Si: the Si(001) surface with 1 F added and 3 Si removed, structure c247a9 was studied in PBEsol, where its energy relative to the starting structure equals -0.60 eV. HfO2: monoclinic HfO2 with 2 F and 1 Ti added, and 1 Hf and 1 O removed, structure 080b5b was studied in r²SCAN, where its energy relative to the starting structure equals -1.11 eV.